* cubic boron nitride, uniaxial strain ∥ [001]: +2.4%: HSE06+BSE n_BSE(589 nm) 2.255; vs measured: unstrained BN (cubic, F-43m): refractive index = 2.12
* Al2HfN in Immm: PET-OMat-S (machine-learned potential) cell volume per atom 14.3 Å3/atom
* BiTaO4 (bismuth orthotantalate) in I41/amd: LAK (remark: doubtful: it includes the strain energy of another functional's geometry) formation energy from the elements -2.37 eV/atom
* Sc4AgZn in P4/mmm: DFT-r2SCAN formation energy from the elements -0.20 eV/atom
* LaCuO3 in R-3c: SevenNet-l3i5 (machine-learned potential) lowest zone-centre optic mode frequency (negative when imaginary) -43.86 cm-1
* MgSc2In in Pmmm: WC formation energy from the elements -0.29 eV/atom
* CoAu5 in Cmmm: PET-OMat-S (machine-learned potential) (remark: not the ground state; doubtful: it relaxed to a cell whose proportions differ from the given one's by over 8%) modulus of rigidity (Hill average) 18.52 GPa, Hill-averaged Young's modulus 53.09 GPa, Poisson's ratio (Hill) 0.434, polycrystalline longitudinal sound velocity 3.049 km s⁻¹, transverse sound velocity vt of the polycrystalline aggregate 1.044 km s⁻¹, Debye characteristic temperature from elastic data 137.5 K
* Sr2O5I in C2: DFT-r2SCAN a 10.82 Å, length of lattice vector b 4.815 Å, theoretical density 4.324 g/cm^3, angle between the a and c axes of the conventional cell 123.4 deg
* CaLaCu2As2 in P-3m1, on the lattice of CaLaPd2As2: DFT-HSE06 (remark: without LO-TO splitting) highest phonon wavenumber at q = 0 (without LO–TO splitting) 197 cm-1
* HfTeSe in C2/m: SCAN+rVV10 electronic density of states near the Fermi level (within about 0.2 eV) 0.073 states/eV per atom
* Ag2MgSiO4 in C2/m: PBEsol+D3(BJ) (remark: doubtful) directional harmonic mean hole mass ⟨1/mh*⟩⁻¹ 1.532 m_e
* AlNbO4 in Cmmm: DFT-r2SCAN a 6.380 Å, length of lattice vector b 6.499 Å, c 2.986 Å, theoretical density 4.932 g/cm^3, average nearest-neighbour interatomic distance 1.939 Å, average bond length from Nb to its 6 closest atoms 1.980 Å
* FrAu2CuSe2 in C2/m: DFT-r2SCAN (remark: without LO-TO splitting) highest phonon wavenumber at q = 0 (without LO–TO splitting) 301 cm-1
* AlB2-type HfB2 in P6/mmm, -1% uniaxial strain along [1-100]: SOGGA (remark: without LO-TO splitting) highest phonon wavenumber at q = 0 (without LO–TO splitting) 868 cm-1
* ZrCr5Ga2 in P-4m2: MACE-MPA-0 (machine-learned potential) lowest zone-centre optic mode frequency (negative when imaginary) 114.2 cm-1
* Hf3ZrTi2Au3Cu3 in Cmm2, uniaxial strain ∥ [001]: +2.4%: DFT-PBEsol lowest zone-centre optic mode frequency (negative when imaginary) 54.20 cm-1
* K2MgCdP2 in P-4m2: WC calculated E_gap 0.97 eV
* ordered InP0.4As0.6 in Cm, 3 GPa: DFT-HSE06 cell volume per atom 26.2 Å3/atom
* Zn4SSe2Te in R3m: DFT-r2SCAN theoretical density 6.242 g/cm^3, average nearest-neighbour interatomic distance 2.636 Å, a 3.762 Å, c 37.71 Å, mean distance d_avg of the 6 nearest atoms from the Zn site 2.685 Å
* ZrW3Se7Te in P3m1: rVV10 cell volume per atom 23.0 Å3/atom
* KAsO3 (potassium metaarsenate) in R-3: DFT-PBEsol single-crystal elastic constant C33 106.7 GPa, single-crystal elastic constant C44 33.89 GPa, Poisson's ratio (Hill) 0.259, polycrystalline longitudinal sound velocity 5.958 km s⁻¹, transverse sound velocity vt of the polycrystalline aggregate 3.400 km s⁻¹, Debye characteristic temperature from elastic data 474.9 K
* AuCuIn4 in P4/mmm: DFT-r2SCAN a 4.522 Å, c 6.507 Å, theoretical density 8.981 g/cm^3, average nearest-neighbour interatomic distance 2.756 Å, average bond length from Cu to its 8 closest atoms 2.741 Å
* Cu3Ti in Fm-3m: DFT-PBEsol Poisson's ratio (Hill) 0.372
* Cd3ZnO4 in P-43m, -0.5% biaxial strain in the (110) plane: MACE-MPA-0+D3(BJ) (machine-learned potential) (remark: without LO-TO splitting) highest phonon wavenumber at q = 0 (without LO–TO splitting) 493 cm-1
* CaCo2O6 in P-31m, uniaxial strain ∥ [11-20]: +1.5%: DFT-HSE06 net spin moment 0.44 Bohr magnetons per atom
* Ta2Co in I4/mcm, -3% isotropic strain within the (001) plane: DFT-HSE06 lowest zone-centre optic mode frequency (negative when imaginary) 109.5 cm-1
* ordered InAs0.25Sb0.75 in R3m: DFT-r2SCAN electronic density of states near the Fermi level (within about 0.2 eV) 0.034 states/eV per atom
* alpha-Bi2O3 in P21/c, -0.8% biaxial strain in the (001) plane: optB88-vdW calculated E_gap 2.34 eV; vs measured: unstrained Bi2O3 (α, monoclinic, P21/c): band gap = 2.8 eV
* HfTaIr2 in Pm: r2SCAN+SOC electronic density of states near the Fermi level (within about 0.2 eV) 0.551 states/eV per atom, average electron speed at the Fermi level 3.941 10⁵ m/s
* MgBe4CdTe6 in P3: DFT-PBEsol me* 0.44 m_e
* ZrPt2Ga in P63/mmc: DFT-r2SCAN formation energy from the elements -1.10 eV/atom
* 2H-tungsten(IV) selenide in P63/mmc, +2.25% biaxial strain in (0001), no Poisson relaxation: GFN1-xTB (tight binding) lowest zone-centre optic mode frequency (negative when imaginary) 20.08 cm-1